DFT results

When V2MoAl in Ama2 is calculated with r2SCAN meta-GGA, the magnetic moment is 0.24 μ_B/atom.
We ran r2SCAN meta-GGA on tetragonal BaCoRuGe$_{2}$ in I$\bar{4}$m2 and found that its magnetic moment is 0.00 μ_B/atom.
We ran r2SCAN meta-GGA on monoclinic AgIrF$_{5}$ in C2/c and found that its magnetic moment is 0.00 μ_B/atom.
We ran r2SCAN+U on trigonal AcCrGeO$_{6}$ in P$\bar{3}$1c and found that its magnetic moment is 0.11 μ_B/atom.
When orthorhombic Ca$_{2}$VO$_{3}$ in Immm is calculated with r2SCAN+U, the magnetic moment is 0.00 μ_B/atom.
When trigonal KBaMoF$_{6}$ in P$\bar{3}$1c is calculated with r2SCAN+U, the magnetic moment is 0.33 μ_B/atom.
We ran r2SCAN+U on rhombohedral CePuO$_{4}$ in R$\bar{3}$m and found that its magnetic moment is 0.67 μ_B/atom.
When monoclinic Na$_{3}$Y$_{2}$PaSe$_{6}$ in C2/m is calculated with r2SCAN+rVV10, the magnetic moment is 0.00 μ_B/atom.
When monoclinic NiIrO$_{4}$ in P2/c is calculated with r2SCAN+U, the magnetic moment is 0.00 μ_B/atom.
We ran r2SCAN+U on orthorhombic In$_{2}$Cr$_{2}$F$_{7}$ in Cmmm and found that its magnetic moment is 0.00 μ_B/atom.
We ran r2SCAN meta-GGA on triclinic Ce$_{4}$C$_{4}$Br$_{3}$ in P$\bar{1}$ and found that its magnetic moment is 0.00 μ_B/atom.
When monoclinic LiVSi$_{2}$O$_{6}$ in C2/c is calculated with r2SCAN+U, the magnetic moment is 0.00 μ_B/atom.
When Li2SrUF8 in I-4 is calculated with r2SCAN+U, the magnetic moment is 0.17 μ_B/atom.
When monoclinic Rb$_{2}$Np$_{2}$ZrS$_{6}$ in C2/m is calculated with r2SCAN+rVV10, the magnetic moment is 0.73 μ_B/atom.
We ran r2SCAN meta-GGA on orthorhombic VRuIr in Cmcm and found that its magnetic moment is 0.00 μ_B/atom.
When Eu2Pt3Si5 in Ibam is calculated with r2SCAN meta-GGA, the magnetic moment is 0.00 μ_B/atom.
We ran r2SCAN meta-GGA on orthorhombic Ti$_{3}$Ge in Pmmn and found that its magnetic moment is 0.00 μ_B/atom.
When orthorhombic Sc$_{2}$Cu$_{2}$Zn in Immm is calculated with r2SCAN meta-GGA, the magnetic moment is 0.04 μ_B/atom.
When cubic Fr$_{2}$OsCl$_{6}$ in Fm$\bar{3}$m is calculated with r2SCAN+rVV10, the magnetic moment is 0.22 μ_B/atom.
We ran r2SCAN meta-GGA on orthorhombic FeZnGe in Pmmm and found that its magnetic moment is 0.00 μ_B/atom.
We ran r2SCAN meta-GGA on monoclinic CeCuOTe in P2$_{1}$/m and found that its magnetic moment is 0.25 μ_B/atom.
When monoclinic Rb$_{2}$KUTe$_{4}$ in P2/m is calculated with r2SCAN+rVV10, the magnetic moment is 0.00 μ_B/atom.
We ran r2SCAN meta-GGA on Ni2Pd13 in P-1 and found that its magnetic moment is 0.45 μ_B/atom.
We ran r2SCAN+U on YWO4 in C2 and found that its magnetic moment is 0.00 μ_B/atom.